{"formula": "Ag5 Au7", "sg": "C2/m", "case": "(010) slab, thickness t = 4.3 Å", "xc": "BEEF-vdW", "calculated Eg [eV]": 0.00}
{"formula": "Li2GeF6", "sg": "P42/mnm", "case": "Pb substituting for Li, 1 in 8", "xc": "r2SCAN", "total spin moment per cell [Bohr magnetons]": 1, "highest spin magnetic moment among all atomic sites [Bohr magnetons]": 0.248}
{"formula": "Fe1 La2 Li1 O6", "sg": "R-3", "xc": "BLYP+U", "remark": "not the ground state", "highest spin magnetic moment among all atomic sites [Bohr magnetons]": 2.958}
{"formula": "BaPt4In6", "sg": "P-6m2", "case": "Ga substituting for In (12-fold site), 1 in 18", "xc": "PET-MAD-S 1.6 (machine-learned potential)", "energy of substitution [eV]": 0.08}
{"formula": "HfZrSSe3", "sg": "Cm", "case": "sheet, 2 layers", "xc": "rVV10", "ionization potential [eV]": 5.84}
{"formula": "Fe1 Ir2 Ti3", "sg": "P4/mmm", "xc": "HSE12", "calculated Eg [eV]": 0.00}
{"formula": "La8 N1 P3 S3", "sg": "R-3m", "case": "Se replacing P, 1-in-6 replacement", "xc": "r2SCAN", "N(E) within ~0.4 eV of EF [states/eV per atom]": 0.604}
{"formula": "Cd7 S8 Zn1", "sg": "Imm2", "case": "neutral Li interstitial, 32-atom cell, chemical potentials of the pure elements", "xc": "PBEsol", "formation energy [eV]": -0.74}
{"formula": "Mg2AgGa8", "sg": "P4/mmm", "case": "neutral Ga-on-Mg antisite, 33-atom cell, from the pure elements", "xc": "HSE06", "remark": "doubtful: it includes the strain energy of another functional's geometry", "formation energy [eV]": 0.60}
{"formula": "Be1 Cr1 Ru2", "sg": "Fm-3m", "xc": "HSE06", "calculated Eg [eV]": 0.00}
{"formula": "tetragonal spinel CuRh2O4", "case": "S replacing O, 1-in-16 replacement", "xc": "HSE06", "N(E) within ~0.4 eV of EF [states/eV per atom]": 0.029, "electron spin polarization in an energy window around EF [%]": -41.06, "total spin moment per cell [Bohr magnetons]": 4, "highest spin magnetic moment among all atomic sites [Bohr magnetons]": 0.729}
{"formula": "Ca1 In8 Ir2 Sr1", "sg": "Pmm2", "xc": "PBEsol", "average volume per atom [Å^3/atom]": 23.2}
{"formula": "Ge2 Si1 Sn1", "sg": "P-4m2", "xc": "r2SCAN", "cell length a [Å]": 4.117, "unit-cell parameter c [Å]": 11.72}
{"formula": "Cd2 Hg2 S1 Te3", "sg": "Cm", "xc": "r2SCAN", "average volume per atom [Å^3/atom]": 32.8}
{"formula": "Hf2 Pt1 S4 Se2", "sg": "P3m1", "case": "neutral Se-on-S antisite (site 1 of 4), 36-atom cell, chemical potentials of the pure elements", "xc": "HSE06+D3(BJ)", "remark": "doubtful: it includes the strain energy of another functional's geometry", "formation energy [eV]": 0.46}
{"formula": "Mo1 Ti1 V2", "sg": "F-43m", "case": "(110) slab, thickness t = 8.6 Å", "xc": "LDA", "remark": "doubtful: it includes the strain energy of another functional's geometry", "specific surface energy [J/m²]": 2.55}